| Formula | Space group | System | Method | Remark | Vertical emission energy for radiative capture of an electron by the defect in charge state +2 [eV] |
|---|---|---|---|---|---|
| monoclinic hafnia | P2_1/c | Ni_Hf, net spin 2 μB at charge +2 and 1 μB at charge +1 | DD-r²SCAN | the same atoms are lower as another defect; such values missed their lab check | 4.65 |